Q: What does rev-vdW-DF2 give for CH3CH(CH3)NCCH2 adsorbed on Ni/Si-terminated NiSi(010) (axes b < a < c)?
A: The shortest interfacial C–Ni bond, adsorbate C to surface Ni is 2.15 angstrom, the shortest interfacial C–Si bond, adsorbate C to surface Si is 1.90 angstrom, the shortest interfacial N–Si bond, adsorbate N to surface Si is 1.77 angstrom, the length of the longest C-C bond within the adsorbed species is 1.53 angstrom and the maximum C–N bond distance in the adsorbate is 1.49 angstrom.

Q: What does HSE06 give for an O vacancy (charge +1; the missing O was bonded to 2 In and 1 Ga; nearest metals Ga at 1.8 Å, In at 2.1 Å, In at 2.3 Å, In at 3.2 Å and Ga at 3.3 Å) in amorphous In-Ga oxide (In:Ga = 2:1) (remark: not checked against measurements; a learned potential made the glass; the structure isn't a minimum in HSE06; it may ionize in a larger cell)?
A: The relative energy referenced to the average of the two adjacent charge states (if positive, not stable at any Fermi level) is 0.89 eV.

Q: What does HSE06 give for an O atom (bonded to 1 Al at 1.71 Å and 1 Hf at 1.95 Å with an angle of 152°; 3.2 Å from the defect's centre; 0.4 Å into the amorphous HfO2 from the interface) at an O vacancy with added F (charge +1; 0.1 Å into the amorphous Al2O3 from the interface) in a stack of a-HfO2/a-Al2O3 stack (remark: one small model of the interface; includes a wider rearrangement of the stack; atoms move off their sites)?
A: The ground-state O partial charge from intrinsic atomic orbitals is -0.84 e.

Task: estimate the RPBE result for scandium trialuminide (Pm-3m) (L1_2, 4 GPa constant pressure, tensile load along [111], other stress components relaxed, stress and strain referenced to the state under pressure) (remark: past the first instability in r2SCAN).
Answer: true stress σ at a tensile strain of 32.5% 17.9 GPa, true stress σ at a tensile strain of 35% 17.7 GPa and true stress σ at a tensile strain of 37.5% 17.4 GPa

Q: What does TASK on r²SCAN geometries give for In2O3 (Ia-3) with Mn on 3.12% of the In sites (9.5×10²⁰ cm⁻³) (periodic array of neutral dopants, site beside 6 O, at the undoped r2SCAN lattice, site symmetry 2, no spin-orbit coupling) (remark: not checked against measurements; another form is close in energy, and other methods may prefer it)?
A: The total magnetization per dopant atom is 4 μ_B, the atom-resolved magnetic moment M(Mn) is 3.96 μ_B and the magnetic moment on the atoms neighboring Mn is -0.17 μ_B.

Task: estimate the optB88-vdW//rev-vdW-DF2 result for the reaction CH3C(CH2)CH2* → CH2CCH2* + CH3* on Al/Cu-terminated η2-CuAl(001) (axes b < c < a) (remark: not checked against measurements).
Answer: reaction energy at infinite separation of the adsorbed species -0.14 eV

Q: What does r²SCAN ΔSCF on r²SCAN+rVV10 geometries give for a surface O atom (bonded to 3 La, and to Si of the adsorbate; 0.6 Å above the adsorbate-free surface's top heavy atom) beside intact adsorbed SiMe2(NMe2)2 on bare hexagonal La2O3(0001) surface (coverage = 0.83/nm2) (remark: its lab check passed, but had no case like this; the substrate's O line converged slowly)?
A: The initial-state component of the O 1s binding energy shift with respect to the substrate line is 0.68 eV.

Q: What does optB86b-vdW on r²SCAN geometries give for vacancy-mediated Li diffusion in iridium dioxide (P4_2/mnm) (replacing iridium, with an iridium-site vacancy as its partner) (remark: the same calculation in r2SCAN missed its lab check; a structure wasn't relaxed in its final electronic state)?
A: The activation energy for diffusion with a frozen-in vacancy concentration is 4.16 eV.

Task: estimate the r2SCAN result for a Cd_Ta center in tantalum diboride (P6/mmm) (remark: not checked against measurements; the ideal crystal is unstable in this method).
Answer: solution energy of Cd relative to bulk Cd and bulk Ta 4.50 eV

Q: What does transition-state theory on RPBE//r²SCAN+rVV10 give for the etch step Br2(g) → Br (on 1 N and 1 Si) + Br (on 1 Si) (Br2 breaking its Br-Br bond) on clean β-Si3N4(0001) surface (lateral cell size: 1.50 nm²) (remark: not checked against measurements; a lower path may exist; the surface is metastable, as it has a lower form)?
A: The log10 of the forward rate constant (s⁻¹) at 25 °C, starting from the adsorbed reactant is 0.3, the log10 of the forward rate constant (s⁻¹) at 250 °C, starting from the adsorbed reactant is 5.6 and the log10 of the forward rate constant (s⁻¹) at 600 °C, starting from the adsorbed reactant is 8.3.

Q: What does PBEsol on r²SCAN+rVV10 geometries give for an isolated slab with 6 metal-atom layers built from bulk ferroelectric Pca21 ZrO2 in the (001) orientation (polar axis c, with 1 × (O added as a peroxide) on each face per 27 Å² cell, faces named by its polarization as cut) (remark: not checked against measurements; the film left that phase as it relaxed, and what it became depends on the search; rough, as the bare film leaves this phase)?
A: The oxygen adsorption energy E_ads per adatom in the peroxo configuration, with respect to the clean film and O2 (exothermic if negative) is -0.037 eV.

Q: What does LAK with a full core hole on r²SCAN geometries give for an O atom (neighbours Ga at 1.84 Å (which has 4 O), Ga at 1.85 Å (5 O), In at 2.24 Å (5 O)) in a-In-Ga-O (cation ratio In:Ga = 1:5) (defect-free quenched configuration #3, spectral broadening 1 eV, measured ZnO peak used as the energy calibration standard) (remark: not checked against measurements; a learned potential made the glass)?
A: The O K-edge absorption cross section at the 1st of 5 peaks is 0.90 Mb, the O K-edge XAS peak cross-section (peak 2 of 5) is 1.04 Mb, the σ_peak (O K-edge XAS, peak 3 of 5) is 0.69 Mb, the maximum cross-section of the 4th of 5 peaks in the O K-edge absorption spectrum is 0.56 Mb and the maximum cross-section of the 5th of 5 peaks in the O K-edge absorption spectrum is 0.41 Mb.

Task: estimate the RPBE result for Re diffusion in bulk hcp Ru (remark: the same calculation in r2SCAN missed its lab check).
Answer: energy penalty for substitutional occupancy by Re relative to its most stable state there 0.00 eV and energy of the Re–vacancy pair on the Ru lattice sites above the Re ground-state configuration there 2.67 eV

Task: estimate the r2SCAN result for Ge at the Σ11 (332)[1-10] symmetric tilt grain boundary in bcc Mo (Mo substitutional site, 2.5 Å off the boundary plane, 1 solute/0.93 nm²) (remark: this method missed its lab check).
Answer: energy change on moving the solute from a substitutional site in bulk Mo to the segregation site -0.23 eV

Task: estimate the LDA result for perovskite SrZrO3 with 2 K on the Sr site and 1 O vacancy in 8 formula units (unstressed, most stable arrangement identified, Pm space group, pseudo-cubic notation with a ≤ b ≤ c) (remark: the same calculation in r2SCAN+rVV10 missed its lab check; the cell is polar, so this may be a frozen ferroelectric's response).
Answer: ω_soft (E ∥ a) 64 cm⁻¹, soft phonon frequency for polarization along b 80 cm⁻¹, soft-mode frequency along the c axis 220 cm⁻¹, soft-mode fraction of the ionic dielectric tensor component ε_ion,aa 0.10, Δε_soft/ε_ion along b 0.11 and soft-mode fraction of the ionic dielectric tensor component ε_ion,cc 0.29

Q: What does harmonic transition-state theory on rev-vdW-DF2 give for the reaction Rh(acac)(cod)* → Rh(cyclo[CH2CH2CHCHCH2CHCHCH])(acac)* + H* on Rh(111) precovered with 5.7 NH per nm² (1.57 nm² cell, acac: acetylacetonate, cod: 1,5-cyclooctadiene) (remark: this method missed its lab check on clean surfaces' barriers; any barrier to entering the layer is left out; may be too fast, as any rise to the separated fragments isn't counted)?
A: The log₁₀ of the reaction probability per gas-surface collision at 300 °C, without blocking by the layer is -8.9.

Task: estimate the harmonic transition-state theory on rev-vdW-DF2 result for the reaction Sc(Me-amd)3* + H* → Sc(Me-amd)2* + HMe-amd* on Sc/Si-terminated ScSi(010) (axes c < a < b) (HMe-amd: N,N'-dimethylacetamidine, Me-amd: N,N'-dimethylacetamidinate) (remark: this method missed its lab check on barriers; the saddle is only one stage's, and another may be higher; DFT didn't follow the whole path).
Answer: log10 of the forward rate constant in site⁻¹ s⁻¹ at 200 °C and unit coverages -3.4, log10 of the forward rate constant in site⁻¹ s⁻¹ at 300 °C and unit coverages -0.6, log10 of the forward rate constant in site⁻¹ s⁻¹ at 400 °C and unit coverages 1.4 and log10 of the reverse reaction rate per site in s⁻¹ at unit coverages and 300 °C 4.1

Task: estimate the r²SCAN with half a core hole result for an O atom (neighbours Zn at 1.82 Å (which has 3 O), In at 2.10 Å (5 O), In at 2.23 Å (5 O); 3.91 Å from the defect) at an O vacancy (charge 0; the missing O was bonded to 3 In and 1 Ga; nearest metals In at 2.0 Å, Ga at 2.0 Å, In at 2.2 Å, In at 2.5 Å and Zn at 3.5 Å) in low-density amorphous structure of InGaZnO4 at 4.75 grams per cubic centimetre (1 eV smearing, energy calibration from the experimental ZnO peak position) (remark: such values missed their lab check; a learned potential made the glass).
Answer: O K-edge NEXAFS peak position (5th of 5) 546.7 eV

Q: What does r2SCAN give for an O atom (bonded to 2 In and 1 Ga; 3.67 Å from the defect) at an O vacancy (charge 0; the missing O was bonded to 2 Ga and 1 Zn; nearest metals Ga at 1.6 Å, Ga at 1.7 Å, Zn at 2.7 Å, Ga at 3.4 Å and Zn at 3.5 Å) in non-crystalline In–Ga–Zn oxide with [In]:[Ga]:[Zn] = 2:3:1 (remark: such values missed their lab check; a learned potential made the glass)?
A: The electric quadrupole coupling constant C_Q of the O-17 nucleus is 5.09 MHz and the EFG asymmetry parameter η is 0.33.

Task: estimate the HISS result for Cu interstitial near the amorphous SiO2/amorphous InGaZnO4 interface (0.2 Å into the amorphous InGaZnO4 from interface 2, bonded to 4 O at charge +3, bonded to 2 O at charge +1, Fermi level at the VBM of amorphous InGaZnO4, against fcc Cu) (remark: one site in one model; a hybrid's energy for a metal is a doubtful reference; not checked against measurements).
Answer: defect formation energy in charge state +1 -2.65 eV

Q: What does HSE06 ΔSCF on r²SCAN geometries give for the Al_Ga–Ca_Ga center in beta-gallia (C2/m) (charge -1, on the Ga site with 6 O at 1.94 to 2.07 Å, atom: Ca with 6 O at 2.16 to 2.32 Å, part of the defect) (remark: such values missed their lab check, which had only other elements)?
A: The Ca 2p BE shift referenced to the calcium-on-gallium defect with charge -1 is 0.01 eV.

Task: estimate the optB88-vdW//rev-vdW-DF2 result for the reaction Al(CH3)3* → Al(CH3)2* + CH3* on Al/Cu-terminated θ-CuAl2(101) (remark: this method puts whole depositions too far uphill).
Answer: reaction energy at infinite separation of the adsorbed species -0.32 eV

Q: What does LC-ωPBE-D3(BJ)/SMD//B3LYP-D4 give for aqueous HF2⁻ attack on the Si-H bond of the H-rich nitride or polysilazane model cluster SiH2(NH2)-H (3 extra explicit H2O, [etchant] = 1 M, associative alternative to the lowest pathway found) (remark: this method missed its lab check)?
A: The ΔG‡ at 25 °C (maximum rise in G from the reactants or any prior minimum) is 72.9 kJ mol⁻¹.

Task: estimate the r²SCAN on HSE06 geometries result for the Ca_Ga–F_i center in wurtzite gallium(III) nitride (charge -1, spin 1/2, about C1 symmetry, nucleus: F with 3 Ga at 2.00 to 2.19 Å, 1 Ca at 2.19 Å and 1 N at 2.25 Å, part of the defect, 2.25 Å from the atom with the most spin) (remark: in a test radical the isotropic part was over 25% off the all-electron value).
Answer: ¹⁹F isotropic hfc constant 79.9 MHz and axial component b of the fluorine-19 hyperfine interaction (A∥ = a_iso + 2b) 83.0 MHz

Q: What does r²SCAN with half a core hole give for an O atom (of a hydroxyl; neighbours Zn at 2.02 Å (which has 4 O), Zn at 2.06 Å (5 O), Zn at 2.06 Å (4 O); H at 0.975 Å; 0.97 Å from the defect) at interstitial H (charge +1; as a hydroxyl; nearest metals Zn at 2.4 Å, Zn at 2.4 Å, Zn at 2.5 Å, Zn at 2.6 Å and Zn at 2.8 Å) in a-Ga-Zn-O (cation ratio Ga:Zn = 1:5) (1 eV smearing, energy calibration from the experimental ZnO peak position) (remark: such values missed their lab check; a learned potential made the glass; includes a lasting rearrangement of the glass)?
A: The O K-edge onset energy (σ = 0.25 Mb) is 534.05 eV, the O K-edge XAS centroid (528–548 eV) is 540.09 eV, the 1st peak energy in O K-XANES (of 2 peaks) is 539.0 eV and the position of the 2nd of 2 oxygen K-edge absorption peaks is 544.6 eV.

Task: estimate the r²SCAN on HSE06 geometries result for Ge on Si's site next to interstitial K in alpha-quartz SiO2 (P3221) (charge 0, spin 1/2, about C1 symmetry, nucleus: O with 2 Si at 1.60 to 1.63 Å, 4.32 Å from the atom with the most spin) (remark: this charge is never the stable one; in a test radical the isotropic part was over 25% off the all-electron value).
Answer: isotropic part of the ¹⁷O hyperfine tensor -6.47 MHz and anisotropic ¹⁷O hyperfine coupling constant b (A∥ = a + 2b) -2.00 MHz

Task: estimate the DD-RSH-CAM result for a P_O center in α-niobium dioxide (I4_1/a) (16f Wyckoff site, 3 Nb neighbours, mean distance 2.04 Å).
Answer: shortest P–Nb bond length, q = +1 2.27 angstrom, magnitude of the P displacement from its lattice site for defect charge +1 0.54 angstrom, shortest P–Nb bond length, q = 0 2.28 angstrom, magnitude of the P displacement from its lattice site for defect charge 0 0.65 angstrom, shortest P–Nb bond length, q = -1 2.21 angstrom and magnitude of the P displacement from its lattice site for defect charge -1 0.09 angstrom

Q: What does HSE06 give for Al on Ge's site next to Ga on Ge's site in rutile GeO2 (P42/mnm) (charge -1, spin 1/2, about Cs symmetry, nucleus: Ge with 6 O at 1.86 to 1.93 Å, 3.32 Å from the atom with the most spin) (remark: the isotropic part lacks core polarization)?
A: The principal HFCC A(⁷³Ge), smallest in magnitude is 1.22 MHz, the germanium-73 hyperfine tensor eigenvalue with the middle absolute value is 1.39 MHz and the largest-magnitude principal value of the ⁷³Ge hyperfine tensor is 1.39 MHz.

Q: What does r²SCAN ΔSCF on HSE06 geometries give for a Zr atom (bonded to 6 O at 2.10 to 2.22 Å; 2.2 Å from the defect's centre; 2.6 Å into the amorphous ZrO2 from the interface) at an O vacancy (charge 0; 1.9 Å into the amorphous ZrO2 from the interface) in a stack of amorphous ZrO2 on amorphous Al2O3 (remark: atoms' shifts narrowly missed their lab check; one small model of the interface)?
A: The Zr 3d binding energy shift with respect to the same atom without the defect is -0.99 eV.

Task: estimate the RPBE//rev-vdW-DF2 result for AlH2(N(CH3)3) on the Al-termination of NiAl(100) (remark: the same calculation in rev-vdW-DF2 missed its lab check).
Answer: formation energy ΔE_f with respect to solid aluminum and gaseous CH4, NH3 and H2 1.87 eV

Task: estimate the ωB97M-V//ωB97X-D3(BJ) result for the oxo-transfer reaction CuI + N2O → CuOI + N2 in the gas phase (remark: this method missed its lab check on activation energies; a far lower saddle may exist).
Answer: enthalpy of the transition state at 298 K relative to the separated reactants for step 2 of 2 on the triplet pathway 150.3 kJ mol⁻¹

Task: estimate the r2SCAN result for an O atom (bonded to 1 Ga and 3 Zn; 2.81 Å from the defect) at an O vacancy holding one H (charge +1; as H on metal; the missing O was bonded to 4 Zn; nearest metals Zn at 1.7 Å, Zn at 2.0 Å, Zn at 2.2 Å, Zn at 2.7 Å and Zn at 3.2 Å) in a-Ga-Zn-O (cation ratio Ga:Zn = 1:2) (remark: such values missed their lab check; a learned potential made the glass).
Answer: electric quadrupole coupling constant C_Q of the O-17 nucleus -3.28 MHz and EFG asymmetry parameter η 0.72